{"compound": "Ca5SnTe6(10-1) surface", "space_group": "No. 12", "system": "outermost layer Ca5SnTe6, subsurface Ca5SnTe6, from the bulk band edges", "method": "r²SCAN+rVV10", "E_vac − E_CBM [eV]": 2.74}
{"compound": "CuAu-ordered GaAlN2", "space_group": "P-4m2", "system": "(112) surface, ending in GaAlN2 over GaAlN2, from the bulk band edges", "method": "DFT-r2SCAN", "E_vac − E_CBM [eV]": 2.83}
{"compound": "AgCuIn2S4(110) surface", "space_group": "No. 82", "system": "outermost layer CuInS2, subsurface S, from the bulk band edges", "method": "DFT-HSE06", "E_vac − E_CBM [eV]": 4.81}
{"compound": "ordered CdTe0.75S0.25(110) surface", "space_group": "No. 31", "system": "outermost layer Te, subsurface Cd and Te, from the bulk band edges", "method": "DFT-HSE06", "E_vac − E_CBM [eV]": 4.26}